First-principles data

| Crystal | Space group | System | Functional | Remark | Result |
|---|---|---|---|---|---|
| Sc₃RhO₆ | R-3, no. 148 | temp. 600 K | r²SCAN | - | 50% quantile of the κL-weighted phonon frequency distribution for a 100 nm grain size 101 1/cm; 90% quantile of the κL-weighted phonon frequency distribution for a 100 nm grain size 258 1/cm |
| TaCl₄ | C2/m, no. 12 | temp. 300 K | r2SCAN+rVV10 | - | 100 × F_cubic/F_harmonic at classical thermal displacements 16; four-phonon percentage of the total scattering rate of heat-carrying phonons 19; tunnelling contribution as a percentage of thermal conductivity 4 |
| MgCdO₂ | R-3m, no. 166 | electron transport | HSE06 + SOC | - | Seebeck coefficient S at T = 600 K and doping concentration 1e+18 cm⁻³ -412 μV/K; Seebeck coefficient S at T = 600 K and doping concentration 1e+19 cm⁻³ -221 μV/K; Seebeck coefficient S at T = 600 K and doping concentration 1e+20 cm⁻³ -75 μV/K |
| CaAg₆F₈ | R-3, no. 148 | - | r2SCAN + SOC | The undoped crystal's own electrons and holes change the coefficient by 10 μV/K or more up to 10¹⁸ per cm³ at 600 K and up to 10¹⁹ at 900 K, and the second set's often at heavier doping and lower temperature too. Those values, of which some even have their sign reversed, hang on the gap, and on giving electrons and holes the same relaxation time. r2SCAN usually makes a gap too narrow. HSE06 gives these bands a gap of 2.36 eV; The holes are so heavy that they may hop rather than move in bands, which the calculation assumes | intrinsic carrier conc. (T = 600 K) 1.3e+16 cm⁻³; intrinsic carrier conc. (T = 900 K) 7.1e+17 cm⁻³ |
| Na₃BeAlSi₂O₈ | P2₁2₁2, no. 18 | - | r²SCAN | - | low-frequency dielectric constant 6 |
| NaCuTe | P4/nmm, no. 129 | - | r2SCAN + SOC | - | intrinsic carrier conc. (T = 600 K) 4.3e+14 cm⁻³; intrinsic carrier conc. (T = 900 K) 3.3e+16 cm⁻³ |
| Zn₃BeTe₄ | P-43m, no. 215 | - | r2SCAN and r2SCAN+rVV10 | - | largest linear electro-optic coefficient 2.86 pm/V; largest product of the cubed refractive index and the Pockels coefficient 59.7 pm/V; max. EO figure of merit n³r/εr (εr parallel to the field) 6.07 pm/V; refractive index n 2.754 |
| SrGaAlS₄ | P4/nbm, no. 125 | - | r²SCAN | - | rms vibrational amplitude of strontium in the c direction at 298 K 0.134 Å; root mean square atomic displacement (Sr, ⊥ c, 298 K) 0.105 Å; rms vibrational amplitude of gallium in the c direction at 298 K 0.075 Å; root mean square atomic displacement (Ga, ⊥ c, 298 K) 0.110 Å; rms vibrational amplitude of aluminum in the c direction at 298 K 0.082 Å; root mean square atomic displacement (Al, ⊥ c, 298 K) 0.102 Å |
| Cu₃NbSe₃S | R3m, no. 160 | electron transport | HSE06 + SOC | - | Seebeck coefficient S at T = 600 K and doping concentration 1e+18 cm⁻³ -694 μV/K; Seebeck coefficient S at T = 600 K and doping concentration 1e+19 cm⁻³ -496 μV/K; Seebeck coefficient S at T = 600 K and doping concentration 1e+20 cm⁻³ -300 μV/K; Seebeck coefficient S at T = 600 K and doping concentration 1e+21 cm⁻³ -119 μV/K |
| Ba4GaSbO8 | Cmmm | at 600 K | r²SCAN | - | phonon thermal conductivity (κph) 2.1 W/m-K; phonon thermal conductivity of the isotopically pure crystal 2.1 W/m-K; lattice contribution to the thermal conductivity with 100 nm grains 1.7 W/m-K; lattice contribution to the thermal diffusivity 0.83 mm²/s; constant-volume heat capacity 2.50 MJ/(m³ K); heat-capacity-weighted anharmonic phonon linewidth as a percentage of frequency 5.7 |
| BaSrMgSbP | Cmc2₁, no. 36 | - | r2SCAN and r2SCAN+rVV10 | - | low-frequency dielectric constant 15 |
| Zn₂SnSiP₄ | I-4, no. 82 | - | r2SCAN + SOC | - | Seebeck coefficient S (undoped, DOS scattering, 900 K) -429 μV/K |